Calculated properties

VMg3N3 (Cmcm, orthorhombic), O(N) (5-fold site), 1 in every 12 substituted
functional: DFT-PBEsol
remark: doubtful: the moment doesn't fit the electron count, so bands are partly filled on this k-mesh
total spin magnetic moment of the cell: 0.888 μB
largest atomic spin magnetic moment: 0.570 μB